First-principles data

orthorhombic LiAlSi2O6 (Aea2, #41)
functional: r²SCAN
formation energy: -3.02 eV/atom
experiment: Li2Al2Si4O12 (phase not stated): formation enthalpy -6036.7 kJ/mol (298 K)

monoclinic Ho3NbO7 (Cm, #8)
functional: GGA-PBE
formation energy: -3.33 eV/atom

CeAl3C3 (P63/mmc)
functional: r²SCAN
formation energy: -0.35 eV/atom

cubic Ca3Pb (Pm-3m, #221)
functional: r²SCAN
formation energy: -0.48 eV/atom

tetragonal IrAu4Zn5 (P4mm, #99)
functional: r²SCAN
formation energy: -0.21 eV/atom

hexagonal RbMn3Co2In6 (P6/mmm, #191)
functional: r²SCAN
formation energy: -0.04 eV/atom

coesite-type beryllium fluoride
functional: HSE
formation energy: -3.40 eV/atom
experiment: BeF2 (quartz type, P3121): formation enthalpy -1026.8 kJ/mol (298 K)

monoclinic Zr2Te3I (P2/m, #10)
functional: r2SCAN+rVV10
formation energy: -1.04 eV/atom